When V6W5Ru [Immm] is calculated with DFT (r2SCAN), the Drude plasma frequency is 6.32 eV, the RMS Fermi velocity is 6.66 ×10⁵ m/s, the ρλ is 8.61 ×10⁻¹⁶ Ω m², the min. plasma freq. is 6.07 eV, the maximum plasma frequency is 6.63 eV and the resistivity–mean free path product along the best axis is 7.93 ×10⁻¹⁶ Ω m².
When trigonal NaCoZnH₆ [P312] is calculated with DFT (r2SCAN), the electron density-of-states effective mass is 1.5 m₀, the N_c at 300 K is 4.7e+19 per cm³, the energy difference between the first and second conduction bands is 1.37 eV, the hole effective mass is 3.5 m₀, the hole DOS mass m_dh is 4.8 m₀ and the effective DOS N_v (T = 300 K) is 2.7e+20 per cm³.
When K3TlTh2S6 [C2/m] is calculated with r2SCAN+rVV10, the K 3p orbital occupancy per atom is 6.0, the occupied K 3p band center relative to the valence band maximum is -13.56 eV, the Tl 6s orbital occupancy per atom is 1.9, the occupied Tl 6s band center relative to the valence band maximum is -3.79 eV, the Tl 6p orbital occupancy per atom is 1.0 and the Th 6d orbital occupancy per atom is 2.2.
When monoclinic Hg(SeH)Br [Cm] is calculated with r2SCAN+rVV10, the volume is 24.9 Å^3/atom.
When monoclinic Ca₈Au₂Bi [C2/m] is calculated with DFT (r2SCAN), the PDOS(E_F) of calcium 3d orbitals per eV per atom of Ca is 0.44, the PDOS(E_F) of gold 5d orbitals per eV per atom of Au is 0.036, the PDOS(E_F) of bismuth 6s orbitals per eV per atom of Bi is 0.018 and the PDOS(E_F) of bismuth 6p orbitals per eV per atom of Bi is 0.13.
We ran DFT (r2SCAN) on delafossite CuTaN₂ [R-3m] and found that its energy offset between the first and second valence bands is 0.00 eV.
When monoclinic ThTi₂O₆ [C2/c] is calculated with DFT (r2SCAN), the single-crystal elastic constant C11 is 259 GPa, the single-crystal elastic constant C12 is 107 GPa, the single-crystal elastic constant C13 is 139 GPa, the single-crystal elastic constant C22 is 275 GPa, the single-crystal elastic constant C23 is 161 GPa and the single-crystal elastic constant C33 is 291 GPa.
When orthorhombic YMg₂GaGe₂ [Pmc2₁] is calculated with DFT (r2SCAN), the C_abs/V of a small sphere in water (400–700 nm) is 11 μm²/μm³ and the C_abs/V of a small sphere in water (700–1350 nm) is 4.7 μm²/μm³.